DFT results

| Crystal | Space group | Case | Method | Theoretical smallest valence-to-conduction band gap at the same k-point [eV] |
|---|---|---|---|---|
| BiS6Sb3 | Cm | P = 1 GPa | HSE06+D3(BJ) | 0.926 |